Relaxed structures from a DFT study of the aqueous cleavage of the Si-O bond of Si(OH)2-O in the ring Si(OH)2O(Si(OH)2O)2 (a cluster model of strained SiO2) by water (helped by H3PO4); 3 further explicit waters

They can include metastable forms and fragments. Learned potentials proposed many of the starting structures.

The products' complex (17 H, 17 O, 1 P and 3 Si atoms, singlet), relaxed in B3LYP-D4 in a continuum of water:
38
pbc="F F F"
O 2.148 -0.724 -0.716
Si 1.986 0.256 0.584
O 3.429 0.289 1.337
O 1.57 1.732 0.07
Si 0.599 3 -0.219
O 1.485 4.311 0.177
O 0.193 3.108 -1.791
O -0.785 2.881 0.65
Si -0.695 -0.394 2.118
O -0.784 -1.528 3.275
O -1.119 1.067 2.74
O 0.834 -0.337 1.557
O -2.864 1.438 -0.509
O -1.37 -0.967 -4.04
P -0.797 -0.513 -2.637
O 0.737 -0.316 -2.9
O -1.433 0.89 -2.453
O -1.082 -1.471 -1.526
O -1.744 -0.631 0.896
O 0.221 -3.786 2.21
O 0.871 -3.028 -0.403
H 1.832 -1.666 -0.589
H 3.54 0.83 2.134
H 1.088 5.191 0.101
H -0.352 2.383 -2.165
H -0.422 -2.415 2.996
H -0.776 1.327 3.61
H -2.684 0.686 0.102
H -2.304 2.153 -0.13
H -1.028 -1.815 -4.373
H 1.326 -0.417 -2.089
H -2.103 1.075 -1.631
H -0.824 2.393 1.504
H -1.444 -0.993 0.017
H 1.051 -4.068 2.626
H 0.468 -3.552 1.284
H 1.132 -3.778 -0.958
H 0.1 -2.61 -0.858

The reactants' complex (17 H, 17 O, 1 P and 3 Si atoms, singlet), relaxed in B3LYP-D4 in a continuum of water:
38
pbc="F F F"
O -3.245 2.186 1.817
Si -2.114 1.166 1.259
O -2.413 0.968 -0.321
O -2.182 -0.267 2.061
Si -1.024 -1.363 2.45
O -1.08 -2.58 1.387
O -1.284 -1.982 3.931
O 0.402 -0.547 2.38
Si 0.811 0.971 1.925
O 1.589 1.782 3.095
O 1.82 0.854 0.652
O -0.585 1.72 1.502
O 1.03 -3.45 0.129
O -0.671 -1.632 -2.651
P 0.303 -0.468 -2.325
O 1.229 -0.987 -1.148
O 1.182 -0.393 -3.612
O -0.346 0.832 -1.959
O 1.649 2.602 -1.313
O -2.523 -1.925 -0.934
O 2.979 1.452 -3.453
H -3.352 2.31 2.772
H -1.637 0.938 -0.952
H -0.242 -2.954 0.97
H -1.332 -1.387 4.695
H 1.135 1.986 3.927
H 1.871 1.624 0.012
H 1.217 -2.64 -0.393
H 1.815 -3.587 0.681
H -1.429 -1.783 -1.958
H 1.481 -0.309 -0.452
H 1.906 0.333 -3.598
H 1.457 3.543 -1.178
H 0.801 2.175 -1.583
H -2.083 -2.236 -0.109
H -2.765 -0.996 -0.744
H 2.615 2.015 -2.729
H 3.016 2.025 -4.235
